Formula; Symmetry; Theory; Remark; E_f [eV atom⁻¹]
Cu3Sn4; C2/m; r²SCAN+D3(BJ)-ATM; -; 0.06
SiSbSe3; R-3; HSE06+D3(BJ); -; -0.36
ordered Sn0.4Si0.6; Cm, No. 8; LDA; doubtful: it includes the strain energy of another functional's geometry; 0.13
In2Ga3As4Bi; I-4m2; PET-MAD-S 1.6 (machine-learned potential); -; -0.30
SnZrCl6; R-3; PET-MAD-S 1.6 (machine-learned potential); -; -1.74
TiPt2Al; Fm-3m; RPA@r²SCAN; doubtful: it includes the strain energy of another functional's geometry; -0.92
Rb3SeF; Pm-3m, No. 221; HSE06; -; -1.76
Li2MgCl4; Cmmm, No. 65; SevenNet-l3i5 (machine-learned potential); -; -1.87